GGA-PBE predicts that neutral interstitial oxygen (O(i)) in rhombohedral indium trifluoride (space group R-3c) (32-atom cell) has a largest displacement of a host atom of 1.351 Å.
AM05 gives a thin (001)-oriented layer of intermetallic TaW2 (about 14 Å thick ({110} on the underlying cubic axes), with Re for the outermost W) a DOS within ~0.2 eV of EF of 0.604 states/eV per atom.
SevenNet-l3i5 (machine-learned potential) predicts that magnesium replacing zinc (Mg(Zn)) in rhombohedral Zn2GaAl3O8 (zinc gallium aluminum oxide) (space group R-3m) (1 in 4) has a substitution energy of -2.47 eV.
LDA predicts that the monoclinic ordered SnS0.5Te0.5(010) surface (space group Cm) (6.4 Å film) has an ionization energy of 4.43 eV.
GGA-PBEsol predicts that a thin (10-10)-oriented layer of TiReSi (titanium rhenium silicide) (about 8 Å thick (on the ordered crystal's own axes)) has a calculated energy band gap of 0.00 eV.
GGA-PBE gives a neutral vacancy (V(Ge)) in simple cubic germanium (32-atom cell, from the pure elements) a formation enthalpy of 0.57 eV. In the lab, Ge (Fd-3m) shows a vacancy formation energy of 192.9 kJ/mol.
GGA-PBEsol gives a two-dimensional crystal of PbBi2Te4 (lead bismuth telluride) an average electron effective mass of 0.09 m_0.
PET-OMAD-S (machine-learned potential) predicts that Si substituting for Sn in rutile SnO2 (space group P42/mnm) (1 in 8) has a substitution energy of -2.01 eV.
LDA gives the cubic sodium tetrathioantimonate(001) surface (10.7 Å film) (remark: doubtful: it includes the strain energy of another functional's geometry) a surface energy per unit area of 0.42 J m-2.
GGA-PBEsol gives the (010) facet of orthorhombic W2MoSi6 (tungsten molybdenum silicide) (space group Fmmm) (7.9 Å film) (remark: doubtful: it includes the strain energy of another functional's geometry) a surface energy per unit area of 2.66 J m-2.
GGA-PBE predicts that the monoclinic ordered Hf0.6Zr0.4(001) surface (space group C2/m) (14.5 Å film) has a mean distance to the closest neighbouring atom of 3.089 Å, a vertical distance between the film's topmost and bottommost nuclei of 13.77 Å and a shortest interatomic distance of 2.989 Å.
GGA-PBEsol gives tetragonal K2Na2H3Cl (space group I4/mmm) a ρ of 1.564 g cm⁻³, a mean distance to the closest neighbouring atom of 2.566 Å, a unit-cell edge length a of 5.746 Å, a unit-cell edge length c of 10.46 Å, a mean Cl–neighbor distance (6 nearest neighbors) of 2.853 Å and a mean H–neighbor distance (6 nearest neighbors) of 2.768 Å.
GGA-PBE gives the (010) surface of Ba3Al2Si2 (space group Immm) (10.0 Å film) a work function of 1.16 eV.
PET-OMAD-S (machine-learned potential) gives hexagonal TaMoN2 (tantalum molybdenum nitride) (space group P63/mmc) a GH of 218.9 GPa, a Young's modulus E in the Hill approximation of 539.0 GPa, a C11 of 565.9 GPa, a C12 of 210.6 GPa, a C13 of 174.2 GPa and a C33 of 773.3 GPa.
GGA-PBE predicts that tantalum replacing zirconium (Ta(Zr)) in monoclinic HfZr2Ti2N5 (hafnium zirconium titanium nitride) (space group C2/m) (25% Ta) has a DOS within ~0.4 eV of EF of 0.408 states/eV per atom.
GGA-PBE gives a neutral indium-on-sulfur antisite defect (In(S)) (next to 3 Al) in a sheet of CdInAlS4 (cadmium indium aluminum sulfide) (28-atom cell) a distance between the outermost atomic planes of 9.574 Å, an average nearest-neighbor outward relaxation at the defect site of 0.188 Å and a largest displacement of a host atom of 0.209 Å.